r²SCAN gives La₂Ag₄In₅ (No. 71) a resistivity times mean free path along worst axis of 33.2 ×10⁻¹⁶ Ω m².
r²SCAN predicts that Pd₈Ga₂S (No. 12) has a resistivity times mean free path along worst axis of 27.7 ×10⁻¹⁶ Ω m².